Calculated properties

formula  symmetry  system  method  remark  mean atomic volume [Å^3/atom]
Ag7Ir  Fm-3m  -  DFT-PBEsol  -  16.2
RuPdGa2  Fm-3m  -  PBEsol+SOC  -  13.8
MnGaAl  P42/mmc  -  DFT-r2SCAN  doubtful  16.2
AlGa3PAs3  Pmm2  +1.5% [010] uniaxial strain  PET-OMat-S (machine-learned potential)  -  23.2